crystal, symmetry, method, valence-band separation E_v1 − E_v2 [eV]
ordered Ge₀.₅Si₀.₅, P6̄m2, r2SCAN meta-GGA, 0.00
Br₆RbSmTl₂, R3, r2SCAN+rVV10, 0.23
B₂Li₂S₇, C2/c, r2SCAN meta-GGA, 0.00
Cd₂K₄PbSn, Amm2, r2SCAN meta-GGA, 0.45
AgCl₅CsPm, C2/c, r2SCAN+rVV10, 0.10
C20H10O18Sm2, P-1, r2SCAN+rVV10, 0.27
CuLaS₃Sn, P2₁/m, r2SCAN meta-GGA, 0.04
Li4Sc3GaS8, R-3m, r2SCAN meta-GGA, 0.00